DFT results

At the HSE06 level, CaZnAl2 (R-3m) shows an elastic stiffness coefficient c13 of 26.42 GPa, an elastic stiffness coefficient c33 of 58.64 GPa, an elastic stiffness coefficient c44 of 29.71 GPa, a Poisson's ratio from the Hill-averaged bulk and shear moduli of 0.224, a polycrystalline P-wave velocity of 5.481 km s⁻¹ and a speed of sound (shear waves, polycrystal) of 3.268 km s⁻¹.

At the SOGGA11 level, Mg2 Se1 Te1 (No. 166) shows an elastic stiffness coefficient c13 of 39.22 GPa, an elastic stiffness coefficient c33 of 102.6 GPa, an elastic stiffness coefficient c44 of 41.79 GPa, a Poisson's ratio from the Hill-averaged bulk and shear moduli of 0.244, a polycrystalline P-wave velocity of 4.898 km s⁻¹ and a speed of sound (shear waves, polycrystal) of 2.849 km s⁻¹.

According to HSE06, Ba5 Se4 Te1 (No. 87) has an elastic stiffness coefficient c13 of 13.25 GPa, an elastic stiffness coefficient c33 of 80.86 GPa, an elastic stiffness coefficient c44 of 15.43 GPa, a Poisson's ratio from the Hill-averaged bulk and shear moduli of 0.253, a polycrystalline P-wave velocity of 3.612 km s⁻¹ and a speed of sound (shear waves, polycrystal) of 2.078 km s⁻¹.

At the PBEsol level, WNi (P4/mmm) shows an elastic stiffness coefficient c13 of 222.2 GPa, an elastic stiffness coefficient c33 of 374.6 GPa, an elastic stiffness coefficient c44 of 171.7 GPa, a Poisson's ratio from the Hill-averaged bulk and shear moduli of 0.325, a polycrystalline P-wave velocity of 5.296 km s⁻¹ and a speed of sound (shear waves, polycrystal) of 2.697 km s⁻¹.

At the r²SCAN level, Mo2 Nb1 V1 (No. 123) shows an elastic stiffness coefficient c13 of 151.0 GPa, an elastic stiffness coefficient c33 of 383.6 GPa, an elastic stiffness coefficient c44 of 48.90 GPa, a Poisson's ratio from the Hill-averaged bulk and shear moduli of 0.359, a polycrystalline P-wave velocity of 6.019 km s⁻¹ and a speed of sound (shear waves, polycrystal) of 2.826 km s⁻¹.

According to PBEsol, Sr2MgSe3 (P-3m1) has an elastic stiffness coefficient c13 of 34.15 GPa, an elastic stiffness coefficient c33 of 86.00 GPa, an elastic stiffness coefficient c44 of 35.37 GPa, a Poisson's ratio from the Hill-averaged bulk and shear moduli of 0.263, a polycrystalline P-wave velocity of 4.396 km s⁻¹ and a speed of sound (shear waves, polycrystal) of 2.494 km s⁻¹.

According to r²SCAN, Ge2 O6 Zr1 (No. 162) has an elastic stiffness coefficient c13 of 156.5 GPa, an elastic stiffness coefficient c33 of 324.5 GPa, an elastic stiffness coefficient c44 of 149.8 GPa, a Poisson's ratio from the Hill-averaged bulk and shear moduli of 0.273, a polycrystalline P-wave velocity of 8.302 km s⁻¹ and a speed of sound (shear waves, polycrystal) of 4.641 km s⁻¹.

At the PBEsol level, Al2 Cu1 W1 (No. 123) shows an elastic stiffness coefficient c13 of 124.4 GPa, an elastic stiffness coefficient c33 of 205.0 GPa, an elastic stiffness coefficient c44 of 70.06 GPa, a direction-averaged Drude plasma frequency of 6.616 eV, a ħω_p,ab of 6.715 eV and a free-carrier plasma energy in the c direction of 6.414 eV.

According to PBEsol, Ir1 Mo1 Pt1 (No. 107) has an elastic stiffness coefficient c13 of 232.8 GPa, an elastic stiffness coefficient c33 of 491.6 GPa, an elastic stiffness coefficient c44 of 166.4 GPa, a direction-averaged Drude plasma frequency of 6.693 eV, a ħω_p,ab of 7.741 eV and a free-carrier plasma energy in the c direction of 3.814 eV.

According to PBEsol, Nb1 P2 V1 (No. 164) has an elastic stiffness coefficient c13 of 165.6 GPa, an elastic stiffness coefficient c33 of 380.9 GPa, an elastic stiffness coefficient c44 of 225.0 GPa, a direction-averaged Drude plasma frequency of 3.148 eV, a ħω_p,ab of 3.089 eV and a free-carrier plasma energy in the c direction of 3.263 eV.

At the PBEsol level, Cd1 Nb1 Pd2 (No. 123) shows an elastic stiffness coefficient c13 of 134.5 GPa, an elastic stiffness coefficient c33 of 231.9 GPa, an elastic stiffness coefficient c44 of 88.65 GPa, a Poisson's ratio from the Hill-averaged bulk and shear moduli of 0.323, a polycrystalline P-wave velocity of 4.905 km s⁻¹ and a speed of sound (shear waves, polycrystal) of 2.509 km s⁻¹.

At the PBEsol level, Hg1 S3 Se1 Zn3 (No. 156) shows an elastic stiffness coefficient c13 of 45.58 GPa, an elastic stiffness coefficient c33 of 129.3 GPa, an elastic stiffness coefficient c44 of 23.27 GPa, a Poisson's ratio from the Hill-averaged bulk and shear moduli of 0.329, a polycrystalline P-wave velocity of 4.337 km s⁻¹ and a speed of sound (shear waves, polycrystal) of 2.192 km s⁻¹.

At the LDA level, KNaCdTe2 (I-4m2) shows an elastic stiffness coefficient c13 of 15.73 GPa, an elastic stiffness coefficient c33 of 53.09 GPa, an elastic stiffness coefficient c44 of 3.22 GPa and a Poisson's ratio from the Hill-averaged bulk and shear moduli of 0.362.

At the PBEsol level, Cd4 Mg1 S5 (No. 119) shows an elastic stiffness coefficient c13 of 53.89 GPa, an elastic stiffness coefficient c33 of 71.75 GPa, an elastic stiffness coefficient c44 of 26.35 GPa, a Poisson's ratio from the Hill-averaged bulk and shear moduli of 0.367, a polycrystalline P-wave velocity of 4.399 km s⁻¹ and a speed of sound (shear waves, polycrystal) of 2.017 km s⁻¹.

At the HSE06 level, Ba1 Mg1 O1 S1 (No. 186) shows an elastic stiffness coefficient c13 of 38.88 GPa, an elastic stiffness coefficient c33 of 81.26 GPa, an elastic stiffness coefficient c44 of 28.05 GPa, a Poisson's ratio from the Hill-averaged bulk and shear moduli of 0.303, a polycrystalline P-wave velocity of 4.841 km s⁻¹ and a speed of sound (shear waves, polycrystal) of 2.575 km s⁻¹.

At the PBEsol level, Cd2 Mg1 S1 Te2 (No. 119) shows an elastic stiffness coefficient c13 of 39.15 GPa, an elastic stiffness coefficient c33 of 54.90 GPa, an elastic stiffness coefficient c44 of 17.38 GPa, a Poisson's ratio from the Hill-averaged bulk and shear moduli of 0.363, a polycrystalline P-wave velocity of 3.600 km s⁻¹ and a speed of sound (shear waves, polycrystal) of 1.667 km s⁻¹.

According to r²SCAN, In2 P2 Sr1 (No. 166) has an elastic stiffness coefficient c13 of 30.57 GPa, an elastic stiffness coefficient c33 of 109.1 GPa, an elastic stiffness coefficient c44 of 35.04 GPa, a Poisson's ratio from the Hill-averaged bulk and shear moduli of 0.230, a polycrystalline P-wave velocity of 4.736 km s⁻¹ and a speed of sound (shear waves, polycrystal) of 2.803 km s⁻¹.

According to PBEsol, SrPbSO6 (P312) has an elastic stiffness coefficient c13 of 48.49 GPa, an elastic stiffness coefficient c33 of 109.8 GPa, an elastic stiffness coefficient c44 of 36.83 GPa, a Poisson's ratio from the Hill-averaged bulk and shear moduli of 0.316, a polycrystalline P-wave velocity of 5.129 km s⁻¹ and a speed of sound (shear waves, polycrystal) of 2.660 km s⁻¹.

At the PBEsol level, Ta2MoIr (P4/mmm) shows an elastic stiffness coefficient c13 of 190.8 GPa, an elastic stiffness coefficient c33 of 437.6 GPa, an elastic stiffness coefficient c44 of 96.61 GPa, a Poisson's ratio from the Hill-averaged bulk and shear moduli of 0.344, a polycrystalline P-wave velocity of 4.850 km s⁻¹ and a speed of sound (shear waves, polycrystal) of 2.362 km s⁻¹.

At the HSE06 level, H1 K1 Se1 (No. 160) shows an elastic stiffness coefficient c13 of 7.96 GPa, an elastic stiffness coefficient c33 of 16.46 GPa, an elastic stiffness coefficient c44 of 8.68 GPa, a Poisson's ratio from the Hill-averaged bulk and shear moduli of 0.328, a polycrystalline P-wave velocity of 2.804 km s⁻¹ and a speed of sound (shear waves, polycrystal) of 1.418 km s⁻¹.

At the PBEsol level, Pt2 Si1 Sn1 Zr2 (No. 160) shows an elastic stiffness coefficient c13 of 105.3 GPa, an elastic stiffness coefficient c33 of 262.9 GPa, an elastic stiffness coefficient c44 of 62.99 GPa, a Poisson's ratio from the Hill-averaged bulk and shear moduli of 0.311, a polycrystalline P-wave velocity of 4.980 km s⁻¹ and a speed of sound (shear waves, polycrystal) of 2.607 km s⁻¹.

According to PBEsol, Cu1 La1 Mg1 P2 (No. 156) has an elastic stiffness coefficient c13 of 54.73 GPa, an elastic stiffness coefficient c33 of 130.3 GPa, an elastic stiffness coefficient c44 of 41.45 GPa, a Poisson's ratio from the Hill-averaged bulk and shear moduli of 0.270, a polycrystalline P-wave velocity of 5.461 km s⁻¹ and a speed of sound (shear waves, polycrystal) of 3.066 km s⁻¹.

According to PBEsol, Cd1 Mg1 Te3 Zn1 (No. 186) has an elastic stiffness coefficient c13 of 27.19 GPa, an elastic stiffness coefficient c33 of 75.25 GPa, an elastic stiffness coefficient c44 of 11.85 GPa, a Poisson's ratio from the Hill-averaged bulk and shear moduli of 0.342, a polycrystalline P-wave velocity of 3.455 km s⁻¹ and a speed of sound (shear waves, polycrystal) of 1.695 km s⁻¹.

At the LDA level, Bi1 Ga1 O2 S1 (No. 99) shows an elastic stiffness coefficient c13 of 69.05 GPa, an elastic stiffness coefficient c33 of 142.1 GPa, an elastic stiffness coefficient c44 of 32.14 GPa, a Poisson's ratio from the Hill-averaged bulk and shear moduli of 0.321, a polycrystalline P-wave velocity of 4.920 km s⁻¹ and a speed of sound (shear waves, polycrystal) of 2.527 km s⁻¹.

At the PBEsol level, Ag2 S2 Sr1 (No. 141) shows an elastic stiffness coefficient c13 of 32.03 GPa, an elastic stiffness coefficient c33 of 125.1 GPa, an elastic stiffness coefficient c44 of 11.67 GPa, a Poisson's ratio from the Hill-averaged bulk and shear moduli of 0.327, a polycrystalline P-wave velocity of 3.560 km s⁻¹ and a speed of sound (shear waves, polycrystal) of 1.803 km s⁻¹.

According to HSE06, Ge1 Se2 Ta1 (No. 187) has an elastic stiffness coefficient c13 of 25.53 GPa, an elastic stiffness coefficient c33 of 186.6 GPa, an elastic stiffness coefficient c44 of 12.72 GPa and a Poisson's ratio from the Hill-averaged bulk and shear moduli of 0.298.

According to PBEsol, Co1 Hf4 Pt1 (No. 123) has an elastic stiffness coefficient c13 of 126.9 GPa, an elastic stiffness coefficient c33 of 180.8 GPa, an elastic stiffness coefficient c44 of 69.96 GPa, a maximum site-projected spin moment of 0.629 Bohr magnetons, a Poisson's ratio from the Hill-averaged bulk and shear moduli of 0.330 and a polycrystalline P-wave velocity of 3.944 km s⁻¹.

According to PBEsol, Fe1 Pt4 (No. 87) has an elastic stiffness coefficient c13 of 224.5 GPa, an elastic stiffness coefficient c33 of 327.2 GPa, an elastic stiffness coefficient c44 of 119.8 GPa, a maximum site-projected spin moment of 3.100 Bohr magnetons, a Poisson's ratio from the Hill-averaged bulk and shear moduli of 0.350 and a polycrystalline P-wave velocity of 4.422 km s⁻¹.

According to PBEsol, Ca1 S1 Sr1 Te1 (No. 160) has an elastic stiffness coefficient c13 of 31.40 GPa, an elastic stiffness coefficient c33 of 76.17 GPa, an elastic stiffness coefficient c44 of 37.30 GPa, a Poisson's ratio from the Hill-averaged bulk and shear moduli of 0.239, a polycrystalline P-wave velocity of 4.512 km s⁻¹ and a speed of sound (shear waves, polycrystal) of 2.641 km s⁻¹.

At the PBEsol level, MgAl2SiO6 (R-3) shows an elastic stiffness coefficient c13 of 71.69 GPa, an elastic stiffness coefficient c33 of 427.4 GPa, an elastic stiffness coefficient c44 of 105.4 GPa, a Poisson's ratio from the Hill-averaged bulk and shear moduli of 0.220, a polycrystalline P-wave velocity of 10.03 km s⁻¹ and a speed of sound (shear waves, polycrystal) of 6.009 km s⁻¹.

At the PBEsol level, K1 Lu1 Te2 (No. 166) shows an elastic stiffness coefficient c13 of 18.79 GPa, an elastic stiffness coefficient c33 of 50.52 GPa, an elastic stiffness coefficient c44 of 20.92 GPa, a Poisson's ratio from the Hill-averaged bulk and shear moduli of 0.241, a polycrystalline P-wave velocity of 3.119 km s⁻¹ and a speed of sound (shear waves, polycrystal) of 1.822 km s⁻¹.

According to PBEsol, Pd3 Ti1 Zn2 (No. 123) has an elastic stiffness coefficient c13 of 152.3 GPa, an elastic stiffness coefficient c33 of 209.9 GPa, an elastic stiffness coefficient c44 of 93.23 GPa, a maximum site-projected spin moment of 0.231 Bohr magnetons, a direction-averaged Drude plasma frequency of 4.993 eV and a ħω_p,ab of 4.729 eV.